Calculated properties

With DFT-LDA, we obtain for the (10-10) surface of Mg3ZnAl3Ge2 (space group P-62m) (11.7 Å film) an E_vac − E_F of 3.65 eV. With hybrid DFT (HSE06), we obtain for MgAgF₄(001) surface (space group P2₁/c, monoclinic) (10.8 Å thick) an E_vac − E_F of 7.36 eV. Calculations on the (010) surface of Zr8N2O (space group C2/m) (3.8 Å film) with DFT-LDA yield an E_vac − E_F of 2.86 eV. With hybrid DFT (HSE06), we obtain for the (110) surface of CuSnSb (space group F-43m) (6.9 Å film) an E_vac − E_F of 4.42 eV. Calculations on Zr₄Sn₂CN(112̄0) surface (space group P3̄m1, trigonal) (8.3 Å thick) with r2SCAN+rVV10+SOC yield an E_vac − E_F of 3.53 eV. Calculations on the (101) surface of Ti3Ru2Pt (space group P4/mmm) (8.8 Å film) with DFT (PBEsol) yield an E_vac − E_F of 3.80 eV. With DFT (r2SCAN), we obtain for KCuFCl₂(100) surface (space group I4/mcm, tetragonal) (3.5 Å thick) an E_vac − E_F of 6.16 eV. Calculations on Ag₃Sn₄(001) surface (space group C2/m, monoclinic) (11.1 Å thick) with DFT (PBEsol) yield an E_vac − E_F of 4.21 eV. Calculations on CaPtAl(100) surface (space group P4/nmm, tetragonal) (8.4 Å thick) with DFT (r2SCAN) yield an E_vac − E_F of 3.45 eV. Calculations on Ni₂AgSi(110) surface (space group P4/mmm, tetragonal) (9.7 Å thick) with rev-vdW-DF2 yield an E_vac − E_F of 4.85 eV. With hybrid DFT (HSE06), we obtain for PtNi₈(100) surface (space group I4/mmm, tetragonal) (15.0 Å thick) (remark: doubtful: the cells may be in different spin or electronic states, so their differences needn't come from the stated change) an E_vac − E_F of 4.16 eV. Calculations on Zr₂Ti₂C₃N(112̄0) surface (space group R3̄m, rhombohedral) (7.9 Å thick) with DFT (r2SCAN) yield an E_vac − E_F of 3.48 eV. Calculations on Mg₅Rh₆Cu(001) surface (space group Immm, orthorhombic) (19.4 Å thick) with DFT (PBEsol) yield an E_vac − E_F of 4.22 eV. Calculations on Pt₅PdGe₂Si(010) surface (space group Amm2, orthorhombic) (17.1 Å thick) with DFT (PBEsol) yield an E_vac − E_F of 5.05 eV. With DFT-LDA, we obtain for MgMoN₂(112̄0) surface (space group P6₃/mmc, hexagonal) (4.3 Å thick) an E_vac − E_F of 4.13 eV. With DFT (r2SCAN), we obtain for HfPtNiIn(110) surface (space group F4̄3m, cubic) (6.8 Å thick) an E_vac − E_F of 4.23 eV. With vdW-DF-cx, we obtain for the (110) surface of Hf4MoPd3 (space group P4/mmm) (11.5 Å film) an E_vac − E_F of 3.69 eV. With DFT-LDA, we obtain for Rb₂OsF₆(111) surface (space group Fm3̄m, cubic) (14.9 Å thick) an E_vac − E_F of 4.29 eV. Calculations on LaRuSi₂(010) surface (space group P2₁/m, monoclinic) (4.1 Å thick) with HISS+SOC yield an E_vac − E_F of 3.43 eV. With DFT (PBEsol), we obtain for a neutral selenium vacancy defect (Vac_Se) (site 8 of 8) in a sheet of Hf₄ZrSe₈Te₂ (30-atom simulation cell) an E_vac − E_F of 4.76 eV. Calculations on the (100) surface of Y8ZnAl2 (space group C2/m) (8.8 Å film) with PBEsol+SOC yield an E_vac − E_F of 3.31 eV. With SG4, we obtain for a (001) film of TiGa2 (about 12 Å thick, with In for the outermost Ga) an E_vac − E_F of 3.86 eV. Calculations on the (100) surface of IrPd3 (space group I4/mmm) (7.8 Å film) with MS-B86bl yield an E_vac − E_F of 5.05 eV. With DFT (r2SCAN), we obtain for Ti₂Ga₃(110) surface (space group P4/m, tetragonal) (13.2 Å thick) an E_vac − E_F of 3.76 eV.